DFT results

* a-InGaZnO4 (cooling rate 270 K/ps), Ga atom (bonded to 5 O; to 4 O without the defect; 3.69 Å from the defect) at an O vacancy holding two H (charge 0; as two H on metals; the missing O was bonded to 1 In, 1 Ga and 2 Zn; nearest metals Ga at 1.9 Å, Zn at 2.1 Å, Zn at 3.1 Å, In at 3.3 Å and In at 3.4 Å): LAK on r2SCAN geometries (remark: such values missed their lab check; a learned potential made the glass; includes a lasting rearrangement of the glass) C_Q(⁷¹Ga) 11.4 MHz